Computed values

When trigonal TeS [P3121, #152] is calculated with r²SCAN+rVV10, the magnetic moment is 0.00 μB per atom.